Simulation summary

Task: estimate the HSE06 result for W(i) migration in hexagonal lanthanum sesquioxide (q = +6).
Answer: migration energy for two-dimensional diffusion in the (0 0 1) plane 1.75 eV

Q: What does r2SCAN give for K(i) migration in ordered zinc-blende Si0.5Ge0.5 (q = +1)?
A: The barrier to long-range migration in 3D is 1.46 eV.

Q: What does CCSD(T) embedded in RPA+ give for C(i) migration in bulk 2H-moly disulfide (q = 0) (remark: The program warned of gap_may_close; The region's orbitals weren't clearly set apart from the rest in both structures, so the two regions may not be alike; The program warned of embedding_orbital_count_uncertain and gap_may_close; this method missed its lab check)?
A: The barrier height for (0 0 1) in-plane migration is 2.03 eV.

Q: What does HSE06 give for Ga migration by the vacancy mechanism in MgO (rock-salt, on Mg's site, paired with a vacancy of Mg, charge -1) (remark: this method missed its lab check)?
A: The barrier to long-range migration in 3D is 2.01 eV.